crystalline germanium (Fd-3m) with 8.1×10²⁰ cm⁻³ of arsenic impurities occupying 1.85% of the lattice sites, periodic dopants in charge state q = 0, undoped lattice parameters from r2SCAN, w/o SOC, CB edge taken as E_c(L) by LAK on r2SCAN geometries (remark: not checked against measurements) -> band velocity relative to the undoped band's (corrected for the array's band folding, at the Fermi surface) 0.98, spectral weight kept by the unfolded band (at the Fermi surface) 88 %, share of the band on As (at the Fermi surface) 7.4 %, share of the band on the replaced atom before doping (at the Fermi surface) 1.9 %
SiGe (F-43m) with Sn replacing 1.56% of the Si atoms (3.7×10²⁰ cm⁻³), ordered alloy, neutral dopants in a periodic supercell, undoped r2SCAN lattice parameters, without SOC by TASK on r2SCAN geometries (remark: not checked against measurements) -> band velocity relative to the undoped band's (corrected for the array's band folding, conduction band, at the level that one electron per dopant would reach) 1, spectral weight kept by the unfolded band (conduction band, at the level that one electron per dopant would reach) 99 %, share of the band on Sn (conduction band, at the level that one electron per dopant would reach) 0.8 %, share of the band on the replaced atom before doping (conduction band, at the level that one electron per dopant would reach) 0.7 %
Sn-doped GaN (P63mc, 6.25% of Ga sites substituted, 2.7×10²¹ cm⁻³), regularly spaced neutral dopants, constrained to the pristine r2SCAN cell, no SO coupling by LAK on r2SCAN geometries (remark: not checked against measurements) -> band velocity relative to the undoped band's (corrected for the array's band folding, at the Fermi surface) 0.87, spectral weight kept by the unfolded band (at the Fermi surface) 72 %, share of the band on Sn (at the Fermi surface) 15 %, share of the band on the replaced atom before doping (at the Fermi surface) 2.3 %
H-doped ZnO (P63mc, 2.78% of O sites substituted, 1.2×10²¹ cm⁻³), periodic impurity array (q = 0), undoped r2SCAN latt. params., site sym. 3m, w/o SOC by LAK on r2SCAN geometries (remark: not checked against measurements; another form is close in energy, and other methods may prefer it) -> band velocity relative to the undoped band's (corrected for the array's band folding, at the Fermi surface) 0.86, spectral weight kept by the unfolded band (at the Fermi surface) 86 %, share of the band on H (at the Fermi surface) 0.8 %, share of the band on the replaced atom before doping (at the Fermi surface) 1.5 %
Si3Ge (P-4m2) with B on 4.17% of the Si sites (1.5×10²¹ cm⁻³), ordered alloy, periodic array of neutral dopants, site beside 4 Si, at the undoped r2SCAN lattice, site symmetry -42m, no spin-orbit coupling by TASK on r2SCAN geometries (remark: not checked against measurements; another form is close in energy, and other methods may prefer it) -> band velocity relative to the undoped band's (corrected for the array's band folding, at the Fermi surface) 1, spectral weight kept by the unfolded band (at the Fermi surface) 99 %, share of the band on B (at the Fermi surface) 3.4 %, share of the band on the replaced atom before doping (at the Fermi surface) 2.7 %
Ce-doped SnO2 (P42/mnm, 3.12% of Sn sites substituted, 8.6×10²⁰ cm⁻³), regularly spaced neutral dopants, constrained to the pristine r2SCAN cell, no SO coupling by TASK on r2SCAN geometries (remark: not checked against measurements) -> band velocity relative to the undoped band's (corrected for the array's band folding, conduction band, at the level that one electron per dopant would reach) 0.95, spectral weight kept by the unfolded band (conduction band, at the level that one electron per dopant would reach) 83 %, share of the band on Ce (conduction band, at the level that one electron per dopant would reach) 4.8 %, share of the band on the replaced atom before doping (conduction band, at the level that one electron per dopant would reach) 1.7 %
β-Ga2O3 (C2/m) with Hf on 4.17% of the Ga sites (1.6×10²¹ cm⁻³), periodic array of neutral dopants, site beside 6 O, at the undoped r2SCAN lattice, site symmetry m, no spin-orbit coupling by LAK on r2SCAN geometries (remark: not checked against measurements) -> band velocity relative to the undoped band's (corrected for the array's band folding, at the Fermi surface) 0.99, spectral weight kept by the unfolded band (at the Fermi surface) 97 %, share of the band on Hf (at the Fermi surface) 0.8 %, share of the band on the replaced atom before doping (at the Fermi surface) 2.1 %
InGaZnO4 (R3m) containing 1.4×10²¹ cm⁻³ of W_Zn defects (11.1% of Zn sites), crystalline, Ga and Zn in distinct layers, ordered neutral dopants, lattice constants fixed at pristine r2SCAN values, dopant site symmetry m, SOC neglected by TASK on r2SCAN geometries (remark: not checked against measurements) -> band velocity relative to the undoped band's (corrected for the array's band folding, at the Fermi surface) 1, spectral weight kept by the unfolded band (at the Fermi surface) 94 %, share of the band on W (at the Fermi surface) 2.5 %, share of the band on the replaced atom before doping (at the Fermi surface) 1.1 %